First-principles data

compound  symmetry  system  theory  remark  result
monoclinic PtTeSe4  C2/m  Pm_Pt center, at the defect's most favorable μ limit  r²SCAN+rVV10 with HSE06 band edges  -  formation energy at the VBM for charge state 0 0.84 eV; formation energy at the VBM for charge state -1 0.85 eV
monoclinic Bi2WO4(TeO3)2  C2/c  -  r²SCAN+rVV10 with HSE06 band edges  -  p-type Fermi-level pinning energy relative to the valence band maximum 1.17 eV; depth of the n-type pinning level below E_C 1.21 eV
B2 FeCo  -  neutral V_Fe center, Fe-rich growth conditions  r²SCAN  -  defect formation enthalpy ΔH_f 2.47 eV
monoclinic iodine(III) chloride  P21/c  electron trapped by its own lattice distortion  r²SCAN+rVV10  -  energy gain upon self-trapping 0.67 eV; energy level below the conduction band minimum 1.63 eV; distortion energy E_dist 0.96 eV; migration barrier 0.38 eV
HfHSeI  R3m  -  r²SCAN+rVV10  -  area-normalized exfoliation energy 24.6 meV/Å^2; exfoliation energy E_exf 71 meV per atom; interlayer binding energy for an energetically more favourable stacking 25.2 meV/Å^2; vacuum level shift ΔE_vac across the layer 1.72 eV
hexagonal Nb4GaC3  P63/mmc  -  r²SCAN  -  volume per atom 12.9 Å³/atom
(11-20)-oriented hexagonal Tm6CoBi2 surface  P-62m  outermost layer 2 Tm, subsurface CoBi2  r²SCAN+rVV10  -  E_vac − E_F 3.25 eV
triclinic Ca2(Se2O5)(SeO3)  P-1  V_O center, Wyckoff site 2i, x = 0.25, y = 0.07, z = 0.96  HSE06  further charges may be stable  (+2/+1) double donor level above the valence band 1.33 eV; (+2/+1) double donor level below the conduction band 3.59 eV; (+1/0) donor level above the valence band 2.09 eV; (+1/0) donor level below the conduction band 2.83 eV
zinc-blende aluminium arsenide  -  Se_As center, at the defect's most favorable μ limit  r²SCAN with HSE06 band edges  further charges may be stable  formation energy ΔE_f with the Fermi level at the center of the bandgap 0.08 eV
Mg2NF  I41/amd  Li on Mg's site  r²SCAN with HSE06 band edges  further charges may be stable  PL band width W(300 K) for electron capture by the 0 state 0.62 eV
rhombohedral CdGa4As4S  R3m  F_S center  r²SCAN with HSE06 band edges  -  300 K emission peak width (FWHM) for capture of a VBM hole by the -1 charge state 0.30 eV
HfTi7N8  Fm-3m  (100) surface, ending in HfTi3N4 over Ti4N4 and, on the other side, ending in Ti4N4 over HfTi3N4  r²SCAN  -  average surface energy of the two slab faces 1.49 J/m^2; half the trace of the mean surface stress tensor (tensile positive) 3.8 N/m